Compound & Symmetry & System & Theory & Remark & Result & measured \\
\hline
In6As2PSb3 & C2/m, No. 12 & - & r2SCAN & - & heat of formation -0.1 eV per atom & - \\
Mg3CdTeS3 & R3m & +1% uniaxial strain along [11-20] & LDA & - & V/N 25 Å^3/atom & - \\
Ga3AlN4 & I-42m & +1.2% biaxial strain in the (001) plane & PET-MAD-S 1.6 (machine-learned potential) & - & E_strain 2.691 meV atom⁻¹; average in-plane stress (σ_xx + σ_yy)/2 (tensile > 0) 3.184 GPa & - \\
TiNbC2 & R3m, No. 160 & - & SevenNet-0 (machine-learned potential) & - & C44 98.80 GPa; isotropic Poisson ratio (VRH) 0.310; v_L (polycrystal) 8.141 km s⁻¹; aggregate shear-wave velocity V_S 4.268 km s⁻¹; Debye temperature derived from elastic moduli 639.9 K & - \\
Sr2Ni2Ru2Si3Ge & C2 & +1.5% biaxial strain in the (001) plane & r2SCAN & - & d_max from Ru to its first coordination shell 2.423 Å; out-of-plane strain normal to (001) -0.632 % & - \\
W3Ru & Immm & - & HSE06 & doubtful: it includes the strain energy of another functional's geometry & heat of formation 0.2 eV per atom & - \\
TiAlC2 & P-6m2 & - & PET-OMat-S (machine-learned potential) & - & heat of formation -0.1 eV per atom & - \\
ZrO2 & P42/nmc, No. 137 & uniaxial strain ε = +2% along [001] & rigid-ion Morse (force field) & doubtful & E_strain 8.521 meV atom⁻¹; σ_uniaxial (tensile > 0) 12.30 GPa & - \\
ordered MgSi0.5Ge0.5N2 & Pc, No. 7 & - & PET-MAD-S 1.6 (machine-learned potential) & - & V/N 11 Å^3/atom & - \\
h-TiAl2 & - & - & MACE-MPA-0 (machine-learned potential) & without LO-TO splitting & maximum zone-center phonon frequency (no LO-TO splitting) 340 1/cm & - \\
CdSn & Pm-3m & - & LDA+SOC & doubtful & Fermi velocity averaged over the Fermi surface 11.64 10⁵ m/s & - \\
B3NP2 & Imm2 & +2.4% uniaxial strain along [001] & GFN1-xTB (tight binding) & - & V/N 10 Å^3/atom & - \\
K2ZrRuO6 & Amm2, No. 38 & - & MACE-MPA-0 (machine-learned potential) & - & heat of formation -2.0 eV per atom & - \\
BaMg2As2O8 & R-3 & - & r²SCAN+D4 & - & electron effective mass 0.45 m₀ & - \\
zinc blende CdO & - & - & HSE06 & - & computed band-gap energy 1.0 eV & CdO (Fm-3m): optical gap = 2.1 eV (mostly optical gaps, may exceed electronic gap) \\
Cs5RbCl2Br4 & C2/m, No. 12 & - & HSE12 & - & bulk elastic modulus 12 GPa & - \\
Mg3BN3 & P63/mmc & -0.8% biaxial strain in the (10-10) plane & r2SCAN & - & E_strain 0.977 meV atom⁻¹; average in-plane stress (σ_xx + σ_yy)/2 (tensile > 0) -1.594 GPa & - \\
TaZr3C4 & Pm-3m, No. 221 & - & MACE-MPA-0 (machine-learned potential) & - & heat of formation -0.8 eV per atom & - \\
MgLu3O & Pm-3m, No. 221 & biaxially strained by +1% in the (111) plane & PET-OMAD-S (machine-learned potential) & - & V/N 20 Å^3/atom & - \\
RbK2LuBr6 & R3 & - & B1WC & - & computed band-gap energy 5.8 eV & - \\
Ag2In2Sb & P-3m1, No. 164 & - & MACE-MPA-0 (machine-learned potential) & without LO-TO splitting & maximum zone-center phonon frequency (no LO-TO splitting) 113 1/cm & - \\
AgNb2B6 & P6/mmm & - & vdW-DF3-opt1 & doubtful: it includes the strain energy of another functional's geometry & heat of formation -0.2 eV per atom & - \\
AuInTe4 & C2/m, No. 12 & biaxially strained by -3% in the (001) plane & r2SCAN & without LO-TO splitting & maximum zone-center phonon frequency (no LO-TO splitting) 171 1/cm & - \\
Si5C & P3m1, No. 156 & biaxially strained by +0.8% in the (0001) plane & MACE-MPA-0 (machine-learned potential) & - & E_strain 0.970 meV atom⁻¹; average in-plane stress (σ_xx + σ_yy)/2 (tensile > 0) 1.136 GPa & - \\